DFT results

When trigonal TiHfTaSe6 in P3m1 is calculated with optB88-vdW, the calculated band gap is 0.00 eV.